DFT results

Calculations on InGa<sub>3</sub>(100) (I4/mmm, #139) (4.1 Å film) with r2SCAN yield an average nearest-neighbor distance of 2.761 Å, a vertical distance between the film's topmost and bottommost nuclei of 4.294 Å and a minimum nearest-neighbour distance of 2.611 Å.
With r2SCAN, we obtain for the (100) surface of ZrCoSi (Pnma) (12.8 Å film) an average nearest-neighbor distance of 2.402 Å, a vertical distance between the film's topmost and bottommost nuclei of 12.31 Å and a minimum nearest-neighbour distance of 2.183 Å.